Al3InAs4 (space group P-43m, no. 215), substitutional silicon impurity at the aluminum site, ordered alloy by DD-RSH-CAM => distance from the Si atom to its nearest neighbour, As (charge 0) 2.43 Å, displacement of the Si atom from the lattice site (charge 0) 0.03 Å, distance from the Si atom to its nearest neighbour, As (charge -1) 2.40 Å, displacement of the Si atom from the lattice site (charge -1) 1.41 Å